Simulation summary

formula; space group; system; theory; remark; result
K2NiZr2F12·6H2O; P2_1/c; (001) surface, top layer H, then 2 F; r²SCAN+U; -; on-site magnetic moment μ of the outermost Ni atoms 1.74 μB
Br12NiSc7; R-3; (10-10) surface, top layer Br, then Br, Br, Sc, Br, Sc, Br, ScBr and NiSc; r²SCAN+rVV10; -; on-site magnetic moment μ of the outermost Sc atoms 0.02 μB
Gd2O7Ti2; Cmc2_1; (100) surface, top layer Gd2O7Ti2, then Gd2O7Ti2; r2SCAN; -; on-site magnetic moment μ of the outermost Gd atoms 6.80 μB
C8H9CoNO6; P-1; (110) surface, top layer H (out of HON), then 2 H (out of 3 H), H (out of 3 H), ON (out of HON) and 2 H; r²SCAN+rVV10; -; on-site magnetic moment μ of the outermost Co atoms 2.55 μB
CuEuP; P6_3/mmc; (10-11) surface, top layer half a layer of Eu, then Cu; r2SCAN; -; on-site magnetic moment μ of the outermost Eu atoms 6.89 μB
V2Te9; C2/c; (110) surface, ending in 2 Te over V; r²SCAN+rVV10; -; on-site magnetic moment μ of the outermost V atoms 1.38 μB
Cr2O12S3; R-3; (0001) surface, top layer Cr, then 3 O; r²SCAN+U; -; on-site magnetic moment μ of the outermost Cr atoms 2.33 μB
Mn4Nb5P4; I4/m; (121) surface, top layer Mn, then P and Mn; r2SCAN; -; on-site magnetic moment μ of the outermost Mn atoms 3.51 μB
CaCuO2; P4/mmm; (112) surface, ending in half a plane of O over CaCu; r2SCAN; -; on-site magnetic moment μ of the outermost Cu atoms 0.39 μB
VSe4; C2/c; (11-1) surface, ending in 2 Se over Se; r²SCAN+rVV10; -; on-site magnetic moment μ of the outermost V atoms 1.18 μB
GeSU; P4/nmm; (100) surface, top layer half a layer of GeSU, then GeSU; r2SCAN; -; on-site magnetic moment μ of the outermost U atoms 2.48 μB
Ba2NdO6Ru; C2/m; (001) surface, top layer half a layer of Nd, then O; r2SCAN; 4f moments left out; on-site magnetic moment μ of the outermost Ru atoms 1.44 μB
cubic CrN; -; (311) surface, top layer half a layer of N, then Cr; r2SCAN; -; on-site magnetic moment μ of the outermost Cr atoms 1.97 μB
orthorhombic MnP; -; (001) surface, top layer P, then Mn; r2SCAN; -; on-site magnetic moment μ of the outermost Mn atoms 3.14 μB
AsGdOZn; P4/nmm; (101) surface, top layer Gd, then ZnO; r2SCAN; -; on-site magnetic moment μ of the outermost Gd atoms 6.77 μB
Sc5ZrIn6; Immm; (001) surface, ending in Sc2In2 over ScZrIn2; r2SCAN; -; "on-site magnetic moment μ of the outermost Sc atoms 0.16 μB; on-site magnetic moment μ of the outermost Zr atoms 0.63 μB"
Ba2EuO6Re; Fm-3m; (111) surface, top layer half a layer of Eu, then Ba; r2SCAN; -; "on-site magnetic moment μ of the outermost Eu atoms 6.45 μB; on-site magnetic moment μ of the outermost Re atoms 0.49 μB"
F6IrMg; R-3; (10-11) surface, top layer half a layer of Mg, then F; r2SCAN; -; on-site magnetic moment μ of the outermost Ir atoms 0.46 μB
S3V; P2_1/m; (10-3) surface, top layer S (out of VS), then S, S, V (out of VS) and VS; r²SCAN+rVV10; -; on-site magnetic moment μ of the outermost V atoms 1.04 μB
delafossite AgO2Yb; -; (01-15) surface, top layer half a layer of Ag, then O; r2SCAN; -; on-site magnetic moment μ of the outermost Yb atoms 0.87 μB
FeMoV4; P4/mmm; (110) surface, top layer FeMoV4, then FeMoV4; r2SCAN; -; on-site magnetic moment μ of the outermost Fe atoms 2.57 μB
C4FeSc3; Immm; (101) surface, top layer half a layer of Sc, then Sc and 2 C; r2SCAN; -; on-site magnetic moment μ of the outermost Fe atoms 2.19 μB
F6LiRh; R-3; (0001) surface, top layer half a layer of Li, then 3 F; r2SCAN; -; on-site magnetic moment μ of the outermost Rh atoms 0.96 μB
juangodoyite C2CuNa2O6; P2_1/c; (102) surface, top layer NaO, then O; r2SCAN; -; on-site magnetic moment μ of the outermost Cu atoms 0.62 μB
YbPdBi; F-43m; (110) surface, ending in YbPdBi over YbPdBi; r²SCAN+rVV10; -; on-site magnetic moment μ of the outermost Yb atoms 0.26 μB
ScMgCo4; F-43m; (110) surface, ending in half a plane of Co over ScMgCo2; r2SCAN; -; "on-site magnetic moment μ of the outermost Co atoms 1.95 μB; on-site magnetic moment μ of the outermost Sc atoms 0.41 μB"
CrGa; R-3m; (11-20) surface, ending in 2 Ga over 2 Cr; r2SCAN; -; on-site magnetic moment μ of the outermost Cr atoms 3.40 μB
BaV4O9; P2/c; (100) surface, ending in half a plane of Ba over O; r²SCAN+U; -; on-site magnetic moment μ of the outermost V atoms 0.66 μB
Fe3S4Tl2; Ibam; (110) surface, top layer Tl, then 2 S; r2SCAN; -; on-site magnetic moment μ of the outermost Fe atoms 2.90 μB
Co2La4Sn5; C2/m; (10-1) surface, top layer Sn, then La; r2SCAN; -; on-site magnetic moment μ of the outermost Co atoms 1.79 μB
CuHo2O14S2Te2; P-1; (001) surface, top layer Ho, then O; r2SCAN; 4f moments left out; on-site magnetic moment μ of the outermost Cu atoms 0.68 μB
CuIr2O6; P4_2/mnm; (101) surface, top layer half a layer of Cu, then O; r2SCAN; -; on-site magnetic moment μ of the outermost Cu atoms 0.22 μB